## cubic diindium trioxide, Fe incorporated on the In sublattice (Fe_In), charge +1, spin 2, on the In site with 6 O at a mean 2.19 Å, about C2 symmetry, nucleus: In with 6 O at 2.12 to 2.29 Å, 3.33 Å from the atom with the most spin, mean of 2 alike
HSE06 hybrid DFT results
remark: the sign means little, as η is near 1
quadrupolar coupling constant CQ of ¹¹⁵In: 121 MHz
asymmetry parameter η: 0.97

## InGaZnO4 (P2/m), vacancy of In next to interstitial H, Ga and Zn ordered in rows, charge -1, spin 1/2, on the In site with 6 O at a mean 2.19 Å, about Cs symmetry, nucleus: In with 6 O at 2.12 to 2.27 Å, 3.99 Å from the atom with the most spin, mean of 2 alike
HSE06 hybrid DFT results
quadrupolar coupling constant CQ of ¹¹⁵In: -129 MHz
asymmetry parameter η: 0.56
spin-up minus spin-down electron count in the atom's Voronoi cell: 0.000 electrons